Ti2Na6O7 in P2/c (element: Na, temperature: 600, vacancies: 2) was studied in PET-MAD, by classical dynamics, where its log10 of the Na tracer diffusion coefficient (or its upper bound) at 600 K with 2% Na vacancies, from MD with a universal interatomic potential equals -7.08 cm²/s, its log₁₀ Na-ion conductivity (or upper bound) at 600 K with 2% Na vacancies from MD with a universal interatomic potential equals -2.05 S/cm and its activation energy for Na diffusion with 2% Na vacancies from MD with a universal potential equals 0.31 eV.

Within PET-MAD, by classical dynamics, antifluorite Na2O (element: Na, temperature: 600, vacancies: 2) is found to have a log10 of the Na tracer diffusion coefficient (or its upper bound) at 600 K with 2% Na vacancies, from MD with a universal interatomic potential of -6.47 cm²/s, a log₁₀ Na-ion conductivity (or upper bound) at 600 K with 2% Na vacancies from MD with a universal interatomic potential of -1.15 S/cm and an activation energy for Na diffusion with 2% Na vacancies from MD with a universal potential of 0.24 eV.